Simulation summary

rev-vdW-DF2 gives CH adsorbed on Si-terminated IrSi(011) (axes b < a < c) precovered with 7.6 Si per nm² (1.57 nm² cell) (remark: this method missed its lab check on clean surfaces) a reaction energy of formation from gaseous CH4 and gaseous H2 of -0.09 eV and a weakening of adsorption relative to the clean surface (positive if weaker) of -1.92 eV.